Calculated properties

| formula | space group | functional | HSE06 band gap including spin–orbit coupling [eV] | E_inv (HSE06, negative for inverted bands) [eV] |
|---|---|---|---|---|
| GaHg2AgSe4 | I-42m | HSE06 with spin-orbit coupling | 0.51 | 0.51 |
| rhombohedral antimony telluride | - | HSE06 with spin-orbit coupling | 0.02 | -0.02 |